Simulation summary

Rb4SSe in R-3m, No. 166, (11-20) facet, film 11.0 angstroms in thickness / DFT-PBEsol / E_vac − E_CBM: 1.67 eV
Cs2PoCl2Br4 in I4/mmm, No. 139, (101) facet, film 18.8 angstroms in thickness / DFT-r2SCAN / E_vac − E_CBM: 3.52 eV
Cu2Ge3O8 in C2/m, No. 12, (110) facet, film 9.7 angstroms in thickness / DFT-PBEsol (remark: not the ground state) / E_vac − E_CBM: 6.26 eV
BiScTe3 in R3m, No. 160, 2D form, 1 monolayer / LDA+SOC (remark: doubtful) / E_vac − E_CBM: 5.11 eV
CuAl2AsSe2 in I-4m2, No. 119, (100) facet, film 3.9 angstroms in thickness / DFT-HSE06 / E_vac − E_CBM: 3.58 eV
AcOH in F-43m, No. 216, (110) facet, film 6.2 angstroms in thickness / DFT-HSE06 / E_vac − E_CBM: 0.80 eV
BeHg3S4 in I-42m, No. 121, (100) facet, film 14.0 angstroms in thickness / DFT-HSE06 / E_vac − E_CBM: 5.48 eV
Cd5S4Se in I-4, No. 82, (100) facet, film 13.9 angstroms in thickness / DFT-HSE06 / E_vac − E_CBM: 4.66 eV
Mg2Sn2GeO8 in C2/m, No. 12, (100) facet, film 10.0 angstroms in thickness / DFT-PBEsol / E_vac − E_CBM: 4.25 eV
Ge5S2Se2Te in R3m, No. 160, (11-20) facet, film 3.9 angstroms in thickness / DFT-r2SCAN / E_vac − E_CBM: 3.90 eV
monoclinic GeO2 in P21/c, (001) surface, 4.4 Å film / DFT-r2SCAN / E_vac − E_CBM: 5.08 eV
HgSe in Pmn21, (100) surface, 15.8 Å film / DFT-PBEsol / E_vac − E_CBM: 4.83 eV